Calculated properties

hybrid DFT (HSE06) run on α-Al2O3 (space group R-3c), F on O's site next to La on Al's site, charge 0, spin 1/2, about C1 symmetry, nucleus: La with 9 O at 2.15 to 3.05 Å and 1 F at 2.22 Å, part of the defect, 3.09 Å from the atom with the most spin (remark: this charge is never the stable one) finished: Voronoi spin population of the atom = 0.192 electrons, s-projected spin magnetization within the atom's PAW sphere = 0.008 electrons, N_p↑ − N_p↓ in the atom's PAW sphere = 0.017 electrons, d-orbital spin population in the atom's PAW sphere = 0.090 electrons, f-projected spin magnetization within the atom's PAW sphere = 0.037 electrons